DFT results

crystal; case; theory; remark; result
a-TiO2 with an OH site density of 4.1 sites/nm²; "reaction O-H* + TiCl4 → O-TiCl3* + HCl at a full inhibitor layer of (dimethylamino)trimethylsilane (bound by SiMe3(NMe2) + H* → SiC3H9* + C2H7N; 3.4 per nm²), less one molecule per cell,, supercell area of 1.46 nm²"; r²SCAN+rVV10; one patch of a glass that a learned potential made; "reacting H-Cl distance at the transition state 1.51 Å; reacting Ti-O distance at the transition state 2.20 Å; reacting O-H distance at the transition state 1.24 Å; reacting Ti-Cl distance at the transition state 2.86 Å"
rutile SnO2(110) with 4.7 nm⁻² terminal OH and 4.7 nm⁻² bridging OH; "reaction O-H* + HfCl4 → O-HfCl3* + HCl at a full inhibitor layer of (dimethylamino)trimethylsilane (bound by SiMe3(NMe2) + H* → SiC3H9* + C2H7N; 2.3 per nm²), less one molecule per cell,, supercell area of 1.29 nm²"; r²SCAN+rVV10; "an unconfirmed saddle; sensitive to the slab's thickness"; "reacting H-Cl distance at the transition state 1.71 Å; reacting Hf-O distance at the transition state 2.02 Å; reacting O-H distance at the transition state 1.07 Å; reacting Hf-Cl distance at the transition state 3.26 Å"